{"compound": "layered hexagonal (held flat) ZnO with Be on 8.33% of the cation sites", "system": "clamped to the wurtzite phase's (0001) plane at -3% biaxial strain, one quasi-random Zn44Be4O48 cell", "method": "HSE06 on r2SCAN+rVV10 geometries", "remark": "this method missed its lab check", "calculated bandgap energy (counting any defect levels) [eV]": 2.67}
{"compound": "amorphous Hf2Si2O5N2", "system": "one triplet O2 molecule, at one cell's bottleneck, centred 1.23 Å from the nearest atom of the undisturbed glass, closest contact O to Hf 2.16 Å", "method": "transition-state theory on r2SCAN+rVV10", "remark": "not checked against measurements; a learned potential made the glass; bonds of the glass change; the search can miss sites where the gas takes an electron or reacts; for the intact gas, which may also react with the glass; what the saddle joins is unconfirmed; the gas is partly an ion, which semilocal DFT favours; some of the gas's spin passes to the glass; the top is approximate, as no saddle converged; uncertain by an order of magnitude or more; a real film may be far more permeable", "log₁₀ gas permeability in mol·m/(m²·s·Pa), that cell, dilute limit, 25 °C": -55.0, "log₁₀ gas permeability in mol·m/(m²·s·Pa), that cell, dilute limit, 200 °C": -40.6, "log₁₀ gas permeability in mol·m/(m²·s·Pa), that cell, dilute limit, 400 °C": -33.3, "log₁₀ gas permeability in mol·m/(m²·s·Pa), that cell, dilute limit, 900 °C": -25.7}
{"compound": "thermal ALD of Ru on Ru(10-11) from Ru(dmbd)(CO)3, then NH3", "system": "doses: 10 Pa for 2 s then 100 Pa for 10 s, with 5 s purges, dmbd: 2,3-dimethylbutadiene", "method": "a mean-field microkinetic model on rev-vdW-DF2 (worse than guessing on published processes)", "remark": "this model missed its lab check; the precursor already loosens a ligand as it lands; the model has no sink for the precursor's carbon, so any that stays limits growth; rests on which adsorbates are assumed to crowd each other; the precursor may go on decomposing, so the real window may end far lower; the film may be impure", "ALD window lower temperature limit, 50–400 °C scan [°C]": 375}
{"compound": "polar orthorhombic (Pca21) ZrO2 with Sr on 3.12% of the cation sites, compensating vacancies on 1.56% of the O sites and uncompensated vacancies on 3.12% of the O sites", "system": "stress-free, one quasi-random Zr31SrO61 cell, single domain, axis 1 the long one and 3 along the polarization as counted from fluorite", "method": "HSE06 hybrid DFT", "remark": "not checked against measurements", "C44 [GPa]": 81, "C55 [GPa]": 71, "C66 [GPa]": 103}
{"compound": "bare Si(001)-2×1", "system": "reaction GeH3SiH3(g) → GeH2SiH3* + H* (dissociative adsorption) at neighbouring atoms of two dimers in one row (bare Si and bare Si), periodic cell with a 2.36 nm² cross section", "method": "transition-state theory on HSE06-D3(BJ)//r2SCAN+rVV10", "remark": "r2SCAN+rVV10 missed its lab check on barriers", "log10 of the rate constant (s⁻¹) for reaction from the adsorbed state at 800 °C": 10.2, "log10 of the rate constant (s⁻¹) for reaction from the adsorbed state at 1000 °C": 10.4}
{"compound": "elementary step CH3CHCH2* + * → CH3CCH2* + H* on NiAl(100) with Al termination", "method": "harmonic transition-state theory on r2SCAN+rVV10//rev-vdW-DF2", "remark": "the same calculation in rev-vdW-DF2 missed its lab check on barriers", "lg(k_fwd/s⁻¹) at 200 °C": 2.5, "lg(k_fwd/s⁻¹) at 300 °C": 4.4, "lg(k_fwd/s⁻¹) at 400 °C": 5.7, "log10 of the reverse rate constant in s⁻¹ at 300 °C, per site at unit coverages": 3.6, "log10 of the reaction probability per gas-surface collision at 300 °C": 0.0}
{"compound": "RuAl(110) with 6.0 chlorine atoms per square nanometre on the terrace", "system": "etch step *RuCl + *Cl → RuCl2(g) (the Ru is an adatom, and takes Cl from the terrace), lateral cell area of 1.00 nm²", "method": "r2SCAN+rVV10", "remark": "not checked against measurements; its electronic state is in doubt; r2SCAN+rVV10's magnetism here may be an artefact", "ΔE_rxn with the product adsorbed in its lowest-energy form found [eV]": -0.02}
{"compound": "amorphous oxide with a metal composition of In:Ga:Zn = 5:1:3", "system": "Zn atom (bonded to 3 O; to 4 O without the defect; 1.73 Å from the defect) at an O vacancy (charge 0; the missing O was bonded to 2 In and 2 Zn; nearest metals Zn at 1.6 Å, Zn at 1.7 Å, In at 2.0 Å, In at 2.3 Å and Ga at 3.3 Å)", "method": "LAK on r2SCAN geometries", "remark": "such values missed their lab check; a learned potential made the glass; the structure isn't a minimum in HSE06; the sign means little, as η is near 1", "⁶⁷Zn quadrupole coupling C_Q (eQV_zz/h) [MHz]": -12.3}
{"compound": "layered hexagonal (held flat) ZnO with Na on 4.17% of the cation sites and In on 4.17% of the cation sites", "system": "stress-free, one quasi-random Zn44Na2In2O48 cell", "method": "r2SCAN meta-GGA", "remark": "not checked against measurements", "a lattice parameter [angstrom]": 3.448, "lattice parameter c [angstrom]": 4.480}
{"compound": "CH3CH(CH2)CH3* on Al/Cu-terminated θ-CuAl2(101)", "system": "simulation cell of 1.41 nm² in the surface plane", "method": "rev-vdW-DF2", "remark": "not checked against measurements; at best metastable in rev-vdW-DF2; may be far too high, as forms that rebuild the surface were set aside", "adsorbate formation energy averaged over the layer, 7.1 nm⁻², with chemical potentials set by CH4(g) and H2(g) [eV]": 4.06}
{"compound": "amorphous InGaZnO4 of low density (5.24 g/cm³)", "system": "Ga atom (with a share of the trapped electrons; neighbours O at 1.87, 1.89 and 1.92 Å; nearest metal Zn at 2.35 Å; 3.46 Å from the defect) at interstitial H (charge -1; as a hydroxyl; nearest metals Zn at 2.6 Å, In at 2.7 Å, Ga at 3.4 Å, Ga at 3.5 Å and Zn at 3.6 Å)", "method": "r2SCAN ΔSCF", "remark": "not checked against measurements; a learned potential made the glass; metals trap two of the electrons, and in HSE06 such forms are almost never as stable as charge +1; includes a lasting rearrangement of the glass; without the cell's charged background, about 0.2 eV higher per unit of positive charge", "gallium 2p core-level binding energy minus its mean value in the film without defects [eV]": -0.43}
{"compound": "reactant complex of the gas-phase ligand exchange MoCp(CO)2(NO) + Al(CH3)3 → Mo(CH3)(CO)2(NO) + Al(CH3)2Cp", "system": "singlet state", "method": "ωB97X-D3(BJ)", "r_Al–C (bond formed during the reaction) [angstrom]": 4.51, "Mayer bond index of the Al-C bond that the reaction creates": 0.00}
{"compound": "indium gallium oxide (amorphous, 1 In per 5 Ga)", "system": "O atom (bonded to 1 In and 2 Ga; 1.59 Å from the defect) at an O vacancy (charge +2; the missing O was bonded to 3 Ga; nearest metals Ga at 1.8 Å, Ga at 2.3 Å, Ga at 2.4 Å, Ga at 2.5 Å and In at 3.5 Å)", "method": "r2SCAN meta-GGA", "remark": "such values missed their lab check; a learned potential made the glass", "¹⁷O quadrupole coupling constant (C_Q) [MHz]": 4.58, "electric-field-gradient (EFG) asymmetry η": 0.73}
{"compound": "amorphous Ga-Zn oxide (Ga:Zn = 1:2)", "system": "11 O atoms (those within 4 Å of the defect) at an O vacancy (charge 0; the missing O was bonded to 1 Ga and 3 Zn; nearest metals Zn at 1.4 Å, Ga at 1.7 Å, Zn at 1.9 Å, Zn at 2.4 Å and Zn at 3.4 Å)", "method": "r2SCAN meta-GGA", "remark": "not checked against measurements; a learned potential made the glass", "average O 1s XPS binding-energy shift (initial-state approximation, referenced to the same atoms without the defect) [eV]": 0.08}
{"compound": "the reaction ZrCpCl3(g) + 47/4 Al(CH3)3(g) → ZrAl3(s) + 23/4 Al(CH3)2Cp(g) + 3 AlCl(g) + 95/4 H2(g)", "method": "rev-vdW-DF2", "remark": "this method missed its lab check, putting depositions too far uphill", "electronic contribution to the reaction energy [eV]": 15.69, "reaction free energy ΔG(T = 200 °C, pi = 1 bar for each gas) [eV]": 3.73, "reaction free energy ΔG(T = 300 °C, pi = 1 bar for each gas) [eV]": 1.99, "reaction free energy ΔG(T = 400 °C, pi = 1 bar for each gas) [eV]": 0.19}
{"compound": "wurtzite gallium nitride", "system": "substitutional tungsten impurity at the gallium site, charge +2, spin 1/2, about Cs symmetry, nucleus: W with 4 N at 1.91 to 1.94 Å, part of the defect and with the most spin", "method": "r2SCAN on HSE06 geometries", "∫(ρ↑ − ρ↓) dV over the atom's Voronoi cell [electrons]": 0.679}
{"compound": "bismuth oxyselenide (Bi2O2Se)", "space_group": "I4/mmm", "system": "(001) facet, anti-ThCr2Si2-type structure, 18.4 Å slab, with a stepped cut in a cell of 3.89 × 7.79 Å, for the Bi atom 1.41 Å below the outermost atom", "method": "r2SCAN meta-GGA", "remark": "the clean faces are a reconstruction, which may need heat to form; may depend on the slab's thickness", "q_Bader [e]": 1.53, "minimum Bi-O distance [angstrom]": 2.214}
{"compound": "orthorhombic YF3", "space_group": "Pnma", "system": "Ca on Y's site", "method": "DD-RSH-CAM", "remark": "a lower state may be missing; a charge may not be stable; the host's gap may be too wide; this method missed its lab check", "E(1+/0) - E_VBM [eV]": 3.16, "E_CBM - E(1+/0) [eV]": 10.36, "E(0/1-) - E_VBM [eV]": 3.23, "E_CBM - E(0/1-) [eV]": 10.29}
{"compound": "interstitial O near the interface of amorphous HfO2 on amorphous In2O3", "system": "0.3 Å into the amorphous HfO2 from interface 2, bonded to 1 Hf + 2 O at charge +2, bonded to 3 Hf at charge -2", "method": "HSE06 hybrid DFT", "remark": "one site in one model; a metastable level; the glass itself may hold the carrier; this method missed its lab check", "(+1/0) charge transition level above the a-In2O3 VBM [eV]": 0.33, "(+1/0) charge transition level below the CBM of amorphous In2O3 [eV]": 1.71, "(+1/0) charge transition level above the a-HfO2 VBM [eV]": 0.33, "(+1/0) charge transition level below the CBM of amorphous HfO2 [eV]": 5.23}
{"compound": "cobalt (Co)", "space_group": "P6_3/mmc", "system": "step along [1-210] (that of faces tilted towards (10-10)) on the (10-11) surface, monolayer-high step on the unreconstructed (20-21) vicinal surface, 8.0 Å wide terraces with closely spaced top two planes, PBEsol minimum-energy edge termination with 8-fold coordinated Co as its least coordinated atom", "method": "r2SCAN+rVV10 on rescaled PBEsol geometries", "remark": "this method missed its lab check; depends on the convention for the terraces' area, here their perpendicular projection", "E_step per period along the step [meV]": 99, "step line energy [meV/Å]": 40.0}
{"compound": "•In≡P2O dangling bond with an added F, near the HfO2/InP(001) interface with In termination", "system": "in InP, 1.0 Å from the lower cation-terminated InP(001)/HfO2 interface (no. 2)", "method": "r2SCAN meta-GGA", "remark": "one site in one model; the site was built around H, so may be tight; a lower structure may be missing; the passivant doesn't stay bonded at the defect; the defect moves or rebonds away from this site; its depth differs with its charge; not checked against measurements", "F binding energy (positive if bound) relative to interstitial F 7.3 Å into InP, Fermi level at the InP VBM [eV]": 1.30}
{"compound": "indium zinc oxide (amorphous, 1 In per 2 Zn)", "system": "O atom (bonded to 4 Zn at 1.93 to 2.02 Å), no defects, quench #3", "method": "r2SCAN with semicore states", "remark": "such values missed their lab check; a learned potential made the glass", "¹⁷O quadrupole coupling constant (C_Q) [MHz]": 1.90}
{"compound": "thermal ALD of Cu on Cu(111) from Cu(P(CH3)3)Cp, then NH3, then H2", "system": "doses: 10 Pa for 2 s then 100 Pa for 10 s then 100 Pa for 10 s, with 5 s purges", "method": "a mean-field microkinetic model on rev-vdW-DF2 (worse than guessing on published processes)", "remark": "this model missed its lab check; the precursor already loosens a ligand as it lands; the model has no sink for the precursor's carbon, so any that stays limits growth; no sign that the precursor is stable; the precursor may go on decomposing, so the real window may end far lower; the film may be impure", "upper temperature limit of the ALD window (scanned from 50 to 400 °C) [°C]": 400}
{"compound": "a-SiO2 (4.1 F/nm²)", "system": "etch step (*O)SiF3 + CH3F(g) → *OCH3 + SiF4(g) (CH3F breaking the last Si-O back bond; once the site has reacted with 2 HF), initial d(Si-F) = 1.56, 1.57, 1.57 Å and d(Si-O) = 1.60 Å at the reacting Si, 1.60 Å bond broken, cell area 1.45 nm²", "method": "transition-state theory on rev-vdW-DF2//r2SCAN+rVV10", "remark": "r2SCAN+rVV10 missed its lab check on barriers; one patch of a glass that a learned potential made; one site of one small amorphous model; the surface is metastable, as it has a lower form", "log10 of the reaction rate per free site in s⁻¹ from the gas phase at 1 Torr and 25 °C": -39.8, "log10 of the reaction rate per free site in s⁻¹ from the gas phase at 1 Torr and 250 °C": -22.4, "log10 of the reaction rate per free site in s⁻¹ from the gas phase at 1 Torr and 600 °C": -12.9, "log10 of the rate constant in s⁻¹ for reaction from the adsorbed state at 25 °C": -35.3, "log10 of the rate constant in s⁻¹ for reaction from the adsorbed state at 250 °C": -15.9, "log10 of the rate constant in s⁻¹ for reaction from the adsorbed state at 600 °C": -5.4}
{"compound": "Ge(100)-(2×1), with one SH and one H on each dimer, and every SH on the same side of the row", "system": "etch step (*Ge)2(*GeH)Ge(SH) + H2O(g) + H2O(g) → (*Ge)(*GeH)Ge(OH)(SH) + *GeH + H2O(g) (H2O breaking the Ge-Ge back bond, with a second H2O as the proton's relay), at a site where one Ge atom starts bonded to S at 2.26, Ge at 2.45, Ge at 2.46, Ge at 2.50 Å, 1.28 nm² cell", "method": "HSE06-D3(BJ)//r2SCAN+rVV10", "remark": "not checked against measurements", "initial-state coadsorption energy E_coads for both molecules (negative values indicate binding) [eV]": -0.92, "reaction energy from the separated reactants to the separated products [eV]": 0.85, "E_rxn at the best site found, isolated reactants to isolated products [eV]": 0.67, "E(adsorbed products) − E(separated reactants) [eV]": 0.34}
{"compound": "sapphire (alumina)", "system": "substitutional zirconium impurity at the aluminum site next to a substitutional nitrogen impurity at the oxygen site, charge -1, C1 symmetry, local vibrational mode: the only one", "method": "PBEsol at r2SCAN's lattice", "remark": "its lab check passed, but had no case like this; may lie within the host's longitudinal optical band", "mode frequency (harmonic) [cm⁻¹]": 901}
{"compound": "cubic yttrium oxide", "space_group": "Ia-3", "system": "native oxygen interstitial next to a substitutional hafnium impurity at the yttrium site, charge -1, on the Y site with 6 O at 2.25 to 2.33 Å, atom: Y with 7 O at 2.24 to 2.46 Å, 2.3 Å from the defect", "method": "r2SCAN ΔSCF", "remark": "such values missed their lab check, which had only other elements", "yttrium 3d core-electron binding energy minus its value at the same site in the defect-free lattice [eV]": -0.33, "Y 3d core-level shift with respect to the site-averaged pristine bulk value [eV]": -0.36, "initial-state component of the yttrium 3d XPS chemical shift, referenced to the same crystallographic site in the defect-free host [eV]": -0.31, "final-state term of the Y 3d CLS (referenced to the equivalent site in the defect-free bulk) [eV]": -0.02}
{"compound": "Pt2Al3", "space_group": "P-3m1", "system": "free-standing 1.9 nm thick (10-10) film, 16 atomic layers, symmetric Al termination", "method": "PBEsol on rescaled r2SCAN geometries", "remark": "not checked against measurements", "energy ΔE above the bulk crystal at T = 0 K with Al metal as the reservoir for atoms in excess of stoichiometry [eV/atom]": 0.149, "surface energy per nominal area at 0 K (excess atoms referenced to Al metal) [J/m^2]": 1.42}
{"compound": "Al diffusion along the Σ3 (110) twist grain boundary in bcc Mo", "method": "RPBE", "remark": "the same calculation in r2SCAN missed its lab check", "energy barrier for migration along [1-12] of the pair formed by Al on a Mo site and a Mo vacancy [eV]": 1.23, "energy barrier for migration along [1-1-1] of the pair formed by Al on a Mo site and a Mo vacancy [eV]": 1.03}
{"compound": "the aqueous cleavage of the Si-H bond of Si(OH)3-H by F⁻ with NH4⁺", "system": "3 further explicit waters, etchant at 1 mol/L, its parts already together, associative path", "method": "r2SCAN-D4/SMD//B3LYP-D4", "remark": "this method missed its lab check; the change with temperature is unreliable", "log10 of the Eyring rate constant per bond (s⁻¹) at 80 °C and 1 M preassociated etchant": 3.2}
{"compound": "hydroxylated (0001) surface of hexagonal La2O3 with 10.0 OH groups per nm²", "system": "surface O atom (bonded to H and 2 La, and to Al of the adsorbate; donating an H bond to O; 0.1 Å above the adsorbate-free surface's top heavy atom) beside the adsorbed product of the step O-AlMe2* + H2O → O-AlMe(OH)* + CH4 (earlier: AlMe3 monomer binds at O-H and loses Me as CH4), areal coverage of 0.83 per square nanometer", "method": "r2SCAN+rVV10", "remark": "one of several forms of this termination; the surface is metastable, as it has a lower form; the product may have lower forms", "O-H bond distance [angstrom]": 0.98, "smallest bond length d(O–La) [angstrom]": 2.59, "O-La bond length (max) [angstrom]": 2.82, "oxygen–aluminum bond distance to the adsorbate [angstrom]": 1.80, "d(H···O) of the donated H-bond [angstrom]": 1.87}
{"compound": "reaction SiH3N(CH3)2* → N(CH3)2* + SiH3* on Co/Si-terminated CoSi(100) precovered with 3.2 Me-amd per nm²", "system": "1.56 nm² cell, Me-amd: N,N'-dimethylacetamidinate", "method": "optB88-vdW//rev-vdW-DF2", "remark": "the same calculation in rev-vdW-DF2 missed its lab check on clean surfaces' barriers; it may split as it lands; the layer has a lower arrangement that the search missed; only an estimate, as no saddle converged", "activation energy (Ea) relative to the adsorbed reactant state [eV]": 1.81}